DFT results

With B3LYP-D4/C-PCM with no outer waters, we obtain for the aqueous species SbF$_{5}$²⁻ (distorted square pyramidal, S = 0) a shortest Sb–F bond length of 2.015 angstrom and a longest Sb–F bond distance of 2.151 angstrom.